At the r²SCAN level, Cu2CoSiS4 (I-42m) (ε_biax = +0.8% in the (001) plane) shows a highest spin moment of any atom of 2.358 μ_B, a total energy per atom referenced to zero strain of 0.650 meV atom⁻¹ and an average in-plane stress (tensile positive) of 0.893 GPa.